DFT results

According to r²SCAN ΔSCF on r²SCAN+rVV10 geometries, a Cl atom (bonded to Ta; Cl-Ta 2.31 Å; one of 2 alike) of intact adsorbed TaCl5 on bare monoclinic HfO2(-111) (coverage 0.76 per nm²) (remark: its lab check passed, but had no case like this) has a binding energy E$_{b}$ of the chlorine 2p3/2 level with respect to the vacuum level of the surface without adsorbates (calibrated to one measured line) of 204.22 eV.

According to PBEsol ΔSCF on r²SCAN+rVV10 geometries, a Cl atom (bonded to Cl) of intact adsorbed Cl2 on bare GaN(10$\bar{1}$0) surface (coverage 1.01 per nm²) (remark: its lab check passed, but had no case like this; at best metastable, as a reacted form is lower; less sure, as electrons probably drifted into a level that the hole pulls down) has a binding energy E$_{b}$ of the chlorine 2p3/2 level with respect to the vacuum level of the surface without adsorbates (calibrated to one measured line) of 202.56 eV.

According to PBEsol ΔSCF on r²SCAN+rVV10 geometries, a Cl atom (bonded to W, and to 2 Rh of the surface; one of 2 alike) of intact adsorbed WCl6 on bare Rh(111) (coverage 1.01 per nm²) (remark: its lab check passed, but had no case like this; at best metastable, as a reacted form is lower) has a BE(Cl 2p3/2) relative to the Fermi edge with single-line experimental calibration of 199.16 eV.

At the RPBE ΔSCF on r²SCAN+rVV10 geometries level, a Cl atom (in Cl3Si; bonded to Si) of the adsorbed product of the step SiCl4 → SiCl3* + Cl* on adsorbate-free Ru(0001) (coverage 0.99 per nm²) (remark: its lab check passed, but had no case like this; the product may have lower forms) shows a BE(Cl 2p3/2) relative to the Fermi edge with single-line experimental calibration of 199.15 eV.

At the r²SCAN ΔSCF on r²SCAN+rVV10 geometries level, a Cl atom (in AlCl2; bonded to Al) of the adsorbed product of the step AlCl3 → AlCl2* + Cl* on adsorbate-free Al(111) (coverage 0.91 per nm²) (remark: its lab check passed, but had no case like this; the product may have lower forms) shows a BE(Cl 2p3/2) relative to the Fermi edge with single-line experimental calibration of 198.86 eV.

According to RPBE ΔSCF on r²SCAN+rVV10 geometries, a Cl atom (bonded to Zr; accepting an H bond from N; one of 4 alike) of intact adsorbed ZrCl4 on NH-terminated TiN(111) (1 ML of NH on the sites of the next N layer) (coverage 1.08 per nm²) (remark: its lab check passed, but had no case like this; an idealized termination) has a BE(Cl 2p3/2) relative to the Fermi edge with single-line experimental calibration of 197.90 eV.

At the r²SCAN ΔSCF on r²SCAN+rVV10 geometries level, a Cl atom (in BCl2; bonded to B, and to 2 W of the surface) of the adsorbed product of the step BCl3 → BCl2* + Cl* on adsorbate-free W(110) (coverage 0.88 per nm²) (remark: its lab check passed, but had no case like this; the product may have lower forms) shows a BE(Cl 2p3/2) relative to the Fermi edge with single-line experimental calibration of 199.93 eV.

According to r²SCAN ΔSCF on r²SCAN+rVV10 geometries, a Cl atom (bonded to Al of the surface) of intact adsorbed SnCl4 on pristine α-Al$_{2}$O$_{3}$(0001) (coverage 0.73 per nm²) (remark: its lab check passed, but had no case like this; partly dissociated, with a bond stretched by over 18%; at best metastable, as a reacted form is lower) has a binding energy E$_{b}$ of the chlorine 2p3/2 level with respect to the vacuum level of the surface without adsorbates (calibrated to one measured line) of 203.81 eV.

According to r²SCAN ΔSCF on r²SCAN+rVV10 geometries, a Cl atom (in Cl2Zr; bonded to Zr) of the adsorbed product of the step O-H* + O-ZrCl3* → (O)2ZrCl2* + HCl (earlier: ZrCl4 binds at O-H and loses Cl as HCl) on am-InGaZnO$_{4}$ with a surface OH concentration of 6.9 per nm² (coverage 0.86 per nm²) (remark: its lab check passed, but had no case like this; one small patch, and a learned potential made the glass; the surface is metastable, as it has a lower form; the product may have lower forms) has a binding energy E$_{b}$ of the chlorine 2p3/2 level with respect to the vacuum level of the surface without adsorbates (calibrated to one measured line) of 202.65 eV.

At the LAK ΔSCF on r²SCAN geometries level, an added Cl atom (bonded to 6 Ti at 2.33 to 2.49 Å; 0.9 Å into the electrode from the electrode's outer plane that the polarization points towards) at Cl on N's site (0.9 Å into the electrode from the electrode's outer plane that the polarization points towards) in a stack of TiN(111)/o-Hf$_{0.5}$Zr$_{0.5}$O$_{2}$/TiN(111) capacitor with 5.6 excess O atoms/nm² (remark: atoms' shifts narrowly missed their lab check; one small model of the interface; the oxide has a head-to-head domain wall) shows a Cl 2p3/2 XPS peak position in binding energy (E$_{F}$ = 0, calibrated to one measured peak) of 201.81 eV.

At the HSE06 ΔSCF on r²SCAN+rVV10 geometries level, a Cl atom (in Cl3Hf; bonded to Hf; one of 3 alike) of the adsorbed product of the step C-H* + HfCl4 → C-HfCl3* + HCl on fully hydrogen-passivated diamond(111) surface, one H on every top C (coverage 1.14 per nm²) (remark: its lab check passed, but had no case like this; the product may have lower forms) shows a binding energy E$_{b}$ of the chlorine 2p3/2 level with respect to the vacuum level of the surface without adsorbates (calibrated to one measured line) of 203.82 eV.

According to PBEsol ΔSCF on r²SCAN+rVV10 geometries, a Cl atom (bonded to Hf, and to 3 Co of the surface; one of 2 alike) of intact adsorbed HfCp2Cl2 on adsorbate-free Co(0001) (coverage 1.19 per nm²) (remark: its lab check passed, but had no case like this) has a BE(Cl 2p3/2) relative to the Fermi edge with single-line experimental calibration of 199.44 eV.

At the RPBE ΔSCF on r²SCAN+rVV10 geometries level, a Cl atom (in Cl4W; bonded to W, and to Cu of the surface; one of 4 alike) of the adsorbed product of the step WCl5 → WCl4* + Cl* on adsorbate-free Cu(100) (coverage 0.99 per nm²) (remark: its lab check passed, but had no case like this; may be in another magnetic state; the product may have lower forms) shows a BE(Cl 2p3/2) relative to the Fermi edge with single-line experimental calibration of 198.47 eV.

At the r²SCAN ΔSCF on r²SCAN+rVV10 geometries level, a Cl atom (bonded to Mo) of intact adsorbed MoO2Cl2 on adsorbate-free (100) surface of Si$_{0.5}$Ge$_{0.5}$ with p(2×2)-ordered tilted dimers (coverage 0.82 per nm²) (remark: its lab check passed, but had no case like this; one random arrangement of the alloy; at best metastable, as a reacted form is lower; less sure, as electrons probably drifted into a level that the hole pulls down) shows a binding energy E$_{b}$ of the chlorine 2p3/2 level with respect to the vacuum level of the surface without adsorbates (calibrated to one measured line) of 203.39 eV.

At the r²SCAN ΔSCF on r²SCAN+rVV10 geometries level, a Cl atom (bonded to Ga; one of 2 alike) of intact adsorbed GaCl3 on Ir(111) with one fcc-bound O atom per four top-layer Ir atoms (2×2 periodicity) (coverage 0.98 per nm²) (remark: its lab check passed, but had no case like this; at best metastable, as a reacted form is lower) shows a BE(Cl 2p3/2) relative to the Fermi edge with single-line experimental calibration of 198.42 eV.

At the HSE06 ΔSCF on r²SCAN+rVV10 geometries level, a Cl atom (bonded to Si, and to Ga of the surface) of intact adsorbed SiMe3Cl on bare (010)-oriented β-Ga$_{2}$O$_{3}$ surface (coverage 0.73 per nm²) (remark: its lab check passed, but had no case like this; the surface is metastable, as it has a lower form; at best metastable, as a reacted form is lower) shows a binding energy E$_{b}$ of the chlorine 2p3/2 level with respect to the vacuum level of the surface without adsorbates (calibrated to one measured line) of 206.32 eV.